First-principles data

ZrSe₂Cl₂ [C2/m]
functional: r2SCAN+D3(BJ)
formation energy from the elements: -1.6 eV per atom

Hf₃Ge₃N₈ [R3̄m]
functional: RPA@r2SCAN
formation energy from the elements: -0.7 eV per atom

AgSbSe [Pnma]
functional: hybrid DFT (HSE06)
remark: doubtful: it includes the strain energy of another functional's geometry
formation energy from the elements: -0.2 eV per atom

Pt₄Ti₃ [I4/mmm]
functional: AM05
remark: doubtful: it includes the strain energy of another functional's geometry
formation energy from the elements: -0.8 eV per atom